First-principles data

Sn2S3Se (Imm2), -2.4% uniaxial strain along [100] | r2SCAN | volume 24.2 Å³/atom